Calculated properties

r2SCAN run on Pb4CdS5 in I4/mmm finished: V/N = 26 Å³/atom